Computed values

an O vacancy near the interface of amorphous Al2O3 on amorphous InGaZnO4, 1.4 Å into the amorphous Al2O3 from interface 2, at a site bonded to 3 Al / HISS (remark: one site in one model; one charge is only metastable; a nearby site is lower; a lower state of another sort isn't counted; not converged with the cell's size; a lower structure may be missing; the same calculation in HSE06 missed its lab check) / (+2/+1) charge transition level above the VBM of amorphous InGaZnO4: 5.13 eV / (+2/0) charge transition level above the VBM of amorphous InGaZnO4: 4.22 eV
V_O defect in the interface region of a-SiO2 on a-InGaZnO4, layer: amorphous InGaZnO4, distance from interface 2: 6.3 Å, bonded atoms: 2 In + 2 Zn / r2SCAN (remark: one site in one model; one charge is only metastable; the glass itself may hold the carrier; not converged with the cell's size; an unsure charge correction; a lower structure may be missing; the same calculation in HSE06 missed its lab check) / (+2/0) charge transition level above the VBM of amorphous InGaZnO4: 2.16 eV